FeMnGe (space group #194), at 6 GPa
functional: DFT-PBEsol
total magnetic moment per atom: 0.88 μ_B/atom

ordered HfVS₀.₅Se₃.₅ (space group #156)
functional: HSE06+D3(BJ)
total magnetic moment per atom: 0.17 μ_B/atom